Simulation summary

With PBEsol, we obtain for MgLa<sub>2</sub>S<sub>4</sub> (Fd-3m) (at 1.5 GPa) a static dielectric constant ε<sub>0</sub> of 15.